According to rev-vdW-DF2, gaseous Ti(C12H21Si)2 (C12H21Si has SMILES Cc1c(C)c([Si](C)(C)C)[c-](C)c1C) (from the crystal with space group Cmce, 2 formula units per primitive cell) has a net dipole moment of 0.50 D and a ⟨Ti–C⟩ of 2.330 Å.
According to r²SCAN+rVV10, one N2 molecule in a-MgAl2O4 (at one cell's bottleneck, in a ring of 3 Al, 3 Mg and 6 O atoms, centred 1.55 Å from the nearest atom of the undisturbed glass, closest contact N to Mg 2.11 Å) (remark: not checked against measurements; a learned potential made the glass; bonds of the glass change; a lower path may be missing) has a permeation energy barrier ΔE_perm (top of the easiest pathway through the glass, with the free gas as zero) of 3.74 eV, an energy barrier for diffusion along the easiest path through the glass (highest point minus lowest-energy site) of 2.83 eV and a ΔZPE (permeation barrier) of 0.06 eV.
According to harmonic transition-state theory on rev-vdW-DF2, the elementary step COH* → OH* + C* on Ni2Al3(10-11) with Al termination (remark: this method missed its lab check on barriers) has a log10 k_fwd (s⁻¹) at 200 °C of 11.1, a log10 k_fwd (s⁻¹) at 300 °C of 11.3, a log10 k_fwd (s⁻¹) at 400 °C of 11.4 and a log10 of the site-normalized backward rate constant in s⁻¹ at unit coverages, 300 °C of -8.1.
According to ωB97M-V/SMD//B3LYP-D4, the fourth transition state in the aqueous cleavage of the Si-N bond of Si(NHSiH3)(NH2)2-NHSiH3 (a cluster model of silicon nitride) by two HF (3 further explicit waters, etchant at 1 mol/L, its parts already together, associative path; at this point: H transfer) has a Si-N WBO (bond to leaving group) of 0.52, an intrinsic atomic orbital (IAO) charge on the Si center of 1.80 e and an IAO-derived partial atomic charge on the N being displaced of -1.02 e.
According to hybrid DFT (HSE06), the point defect Mg_Ti in tetragonal SrTiO3 in I4/mcm, No. 140 (net magnetization 1 μB (q = -1), 0 μB (q = -2)) (remark: one charge is never the lowest (negative U); depends on the cell's size; the host itself traps this carrier about as well; may include a distortion of the host itself) has an ε(−1/−2) − Ev of 0.27 eV and an Ec − ε(−1/−2) of 3.08 eV.
At the DFT (r2SCAN) level, the Ca_Ga–P_N center in alpha-GaN (net spin moment: 0 μB for charge +3, 1 μB for charge +2, metastable defect configuration for charge +2) (remark: it has rearranged away from the named sites; one charge is never the lowest (negative U); the same atoms are lower as another defect; one vibration describes it poorly; such barriers missed their lab check, and real ones can be far lower) shows an Eb,p (classical, CC diagram, q = +2 before capture) of 1.00 eV.
At the DFT (r2SCAN) level, cadmium diffusion via vacancies in cubic Mo3Si in Pm-3n, No. 223 (on the Mo sublattice, in a pair with one Mo vacancy) (remark: not checked against measurements; an upper bound; activation energies built on it missed their lab check) shows a migration energy along [010] of 3.61 eV, an upper bound on the migration barrier for three-dimensional diffusion of 3.92 eV and a peak energy of the highest impurity–vacancy exchange step, measured from the most strongly bound impurity–vacancy pair of 2.06 eV.
At the DFT (r2SCAN) level, nickel in place of an tungsten atom in amorphous Ni55W45 (averaged over the different sites) (remark: a learned potential made the glass) shows a net Bader charge of Ni of -0.33 e, a Bader volume of Ni of 12.0 Å3, a magnetic moment on Ni of 0 μ_B and a first-neighbour distance of the Ni atom of 2.44 Å.
According to hybrid DFT (HSE06), Ni on Ti's site in anatase TiO2 in I41/amd (net spin 1 μB at charge +1 and 0 μB at charge 0) (remark: the same atoms are lower as another defect; a lower electronic state was found; from an extrapolated curve; such barriers missed their lab check, and real ones can be far lower) has a Marcus barrier height for electron trapping at the defect with charge +1 of 0.48 eV.
At the LAK on r²SCAN geometries level, a Ga atom (bonded to 4 O at 1.85 to 1.89 Å) (the higher in coupling of 2 such) in amorphous In-Ga mixed oxide with a molar In-to-Ga ratio of 1:1 (defect-free quenched configuration #5) (remark: such values missed their lab check; a learned potential made the glass) shows a ⁷¹Ga quadrupole coupling constant (C_Q) of 22.8 MHz.
At the DD-r²SCAN level, the N_O–V_O center in monoclinic HfO2 (at O sites with 3 Hf neighbors (average 2.08 Å) and 3 Hf neighbors (average 2.08 Å), spin moment 0 μB in the +3 charge state and 1 μB in the +2 charge state, with the +3 charge state in a metastable structure) (remark: a lower electronic state was found; one charge is never the lowest (negative U); such values missed their lab check) shows a vertical luminescence energy for conduction-band electron capture, initial defect charge +3 of 1.13 eV.
According to harmonic transition-state theory on r²SCAN+rVV10//rev-vdW-DF2, the reaction SiHCl3* → SiHCl2* + Cl* on Si-terminated TaSi2(10-12) precovered with 15.7 F per nm² (1.53 nm² cell) (remark: the same calculation in rev-vdW-DF2 missed its lab check on clean surfaces' barriers; the layer has a lower arrangement that the search missed; the surface itself rearranges; counts from the reactant's rearranged layer; the top may be too high, as its layer is in a higher form than the reactant's; the search may have missed a lower arrangement of the layer; may include a further rebuilding of the surface; further bonds break past the saddle) has a log₁₀ of the reaction probability per gas-surface collision at 300 °C, without blocking by the layer of -27.6.
At the DD-PBE0 level, the F_O defect in amorphous InGaZnO4 with a low mass density of 5.53 g cm⁻³ (O site coordinated by one Zn (1.82 Å), one Ga (1.90 Å) and two In (2.21, 2.49 Å) in the pristine host) (remark: a learned potential made the glass; not checked against measurements; one site in one model) shows a Fermi level, counted upwards from the conduction band minimum, at which the ion takes two electrons and parts into a neutral O vacancy and a distant ion (charge +1) of -0.16 eV.
At the HSE06 on r²SCAN geometries level, S on P's site at the P core of the 90° Shockley partial in InP in F-43m (Burgers vector 1/6⟨112⟩, line along ⟨110⟩, glide plane (111), core structure: glide set, with the double-period reconstruction, one defect per 16.7 Å of line) (remark: not checked against measurements; includes the potential of a charged line, which depends on the cell) shows a +1/-1 charge-state transition energy at the dislocation core, referenced to the bulk valence band edge of 0.79 eV.
According to harmonic transition-state theory on r²SCAN+rVV10//rev-vdW-DF2, Cl loss from adsorbed AlCl3 to give AlCl2* and Cl* on the Al/Ni termination of NiAl(110) after preadsorption of 3.2 CH2CHCH2/nm² (slab cell with a surface area of 0.94 nm²) (remark: the same calculation in rev-vdW-DF2 missed its lab check on clean surfaces' barriers; the surface itself rearranges; may be too fast, as any rise to the separated fragments isn't counted) has a log10 k_fwd (s⁻¹) at 200 °C of 5.8, a log10 k_fwd (s⁻¹) at 300 °C of 7.0 and a log10 k_fwd (s⁻¹) at 400 °C of 7.8.
At the HSE06 ΔSCF on r²SCAN+rVV10 geometries level, a surface Si atom (bonded to 3 N, and to O of the adsorbate; 0.3 Å below the adsorbate-free surface's top heavy atom) beside intact adsorbed Ti(OiPr)4 on bare (0001) face of beta-Si3N4 (adsorption density 0.67 nm⁻²) (remark: its lab check passed, but had no case like this; the surface is metastable, as it has a lower form) shows a binding energy Eb of the silicon 2p3/2 level with respect to the vacuum level of the surface without adsorbates (calibrated to one measured line) of 107.70 eV and a Si 2p3/2 core-level shift with respect to the substrate line of 0.88 eV.